Formula, Space group, System, Method, Intragrain lattice thermal conductivity along a for a grain size of 100 nm [W/m-K], κL along b in a single 100 nm grain [W/m-K], Intragranular κ_lat along the c axis (grain size 100 nm) [W/m-K]
27R-SiC, -, temp. 300 K, r2SCAN meta-GGA, 98, 98, 66
LiNbO3-type FeScO3, R3c, at 300 K, r²SCAN+U, 7.7, 7.7, 7.4
NdZnSbO, P4/nmm, temp. 300 K, r2SCAN meta-GGA, 3.3, 3.3, 1.2
CuAsSe, Pbcn, temp. 300 K, r2SCAN meta-GGA, 2.1, 2.2, 2.0
EuMg2Bi2, P-3m1, temp. 300 K, r²SCAN+rVV10, 4.1, 4.1, 4.6
LiMn4O8, P212121, temp. 600 K, r²SCAN+U, 4.2, 4.2, 4.1
FeOSe, P21/c, temp. 300 K, r2SCAN meta-GGA, 1.5, 1.8, 2.0
Ca2RhSbO6, P21/c, temp. 300 K, r2SCAN meta-GGA, 4.8, 5.0, 4.5